Computed values

## CaCe$_{2}$O$_{4}$ in Fd-3m
sX-LDA results
net magnetization: 0.29 μB per atom